crystal, case, functional, remark, ionisation energy EI on the P+ side [eV], ionization potential (IP) of the negative polar face [eV], depth of the conduction band minimum below the vacuum level of the positive polar face [eV], electron affinity (EA) on the face with negative polarisation charge [eV], calculated energy band gap (counting any surface states) [eV]
"free-standing Hf0.5Zr0.5O2 slab (parent phase: polar orthorhombic Pca21, orientation: (111), cation layers: 5)", "polar axis c, Hf and Zr in alternate planes, in-plane lattice relaxed, with areas as cut, with 1 × (OH⁻ added on the positive face and H⁺ added on the negative face) per 45 Å² cell", one-shot HSE06 on r²SCAN+rVV10 orbitals and geometries, not checked against measurements; sensitive to the arrangement of H; the k-mesh can miss a band edge, 7.26, 7.15, 1.63, 1.52, 5.63